{"formula": "Ni3AuIn2", "sg": "I4mm", "xc": "MACE-MPA-0 (machine-learned potential)", "second-order elastic constant C44 [GPa]": 9.75, "ν_VRH": 0.406, "longitudinal wave speed cL in a polycrystal [km s⁻¹]": 3.428, "aggregate shear-wave velocity VS [km s⁻¹]": 1.361, "elastic-constant Debye temperature TD [K]": 180.6}
{"formula": "Na4SnS4 (sodium tetrathiostannate)", "sg": "P-42_1c", "case": "(001) face, 14.0 Å film", "xc": "DFT-PBE", "specific surface energy [J m⁻²]": 0.35}
{"formula": "SnGeSSe (11-20)", "sg": "R3m", "case": "4.0 Å film", "xc": "DFT-PBEsol", "E_vac − E_CBM [eV]": 3.78}
{"formula": "Y2AlSi2", "sg": "C2/m", "case": "neutral Al vacancy, under +1.5% of biaxial strain in the (001) plane, 35-atom cell, from the pure elements", "xc": "MACE-MPA-0 (machine-learned potential)", "ΔEf [eV]": 1.69}
{"formula": "tetragonal lanthanum niobate (001)", "case": "8.6 Å film", "xc": "PBE0@PBE", "IP [eV]": 8.42}
{"formula": "α-Sr2CrO4", "xc": "DFT-r2SCAN", "average DOS within approximately ±0.2 eV of the Fermi level [states/eV per atom]": 0.381, "spin polarisation in the vicinity of the Fermi level [%]": 100, "maximum atom-resolved spin moment [Bohr magnetons]": 1.663}
{"formula": "BaAlSi (11-20)", "sg": "P-6m2", "case": "4.3 Å film", "xc": "SCAN", "E_vac − EF [eV]": 3.06}
{"formula": "La2Al2I (11-20)", "sg": "P6_3/mmc", "case": "6.5 Å film", "xc": "r2SCAN+SOC", "E_vac − EF [eV]": 3.32}